ZrSnO4 (C2) / DFT-LDA (remark: doubtful: it includes the strain energy of another functional's geometry) / formation enthalpy -2.45 eV per atom
ordered SnS0.5Se0.5 (Pmm2) / MS2 (remark: doubtful: it includes the strain energy of another functional's geometry) / formation enthalpy -0.38 eV per atom
GaAlInP3 (P3m1), 50% unlike-species pairs, P3m1 ordering / DFT (PBEsol) / formation enthalpy -0.38 eV per atom
Na2Ga2Se3Te (R3m) / optB88-vdW (remark: doubtful: it includes the strain energy of another functional's geometry) / formation enthalpy -0.24 eV per atom